Simulation summary

We ran LAK on AuBa₂NRh [P4/mmm, tetragonal] and found that its V/N is 26.5 A^3/atom.
When TaMoN2 [P-3m1] is calculated with DFT (PBEsol), the V/N is 10.2 A^3/atom.
We ran SevenNet-0 (machine-learned potential) on MgNiTb [Cmcm, orthorhombic] and found that its V/N is 21.0 A^3/atom.
We ran WC on La₂NaSe₄Tl [P2/m, monoclinic] and found that its V/N is 30.0 A^3/atom.
We ran DFT (PBEsol) on Ca₂CuGe₂ [C2/m, monoclinic] and found that its V/N is 20.7 A^3/atom.
We ran r2SCAN meta-GGA on AlNbNi₂ [P4/mmm, tetragonal] and found that its V/N is 12.8 A^3/atom.
We ran SevenNet-0 (machine-learned potential) on CaCu₃Mg₃ [P6₃/m, hexagonal] and found that its V/N is 19.4 A^3/atom.
When GaIn2N3 [Cc] is calculated with MACE-MPA-0+D3(BJ) (machine-learned potential), the V/N is 14.2 A^3/atom.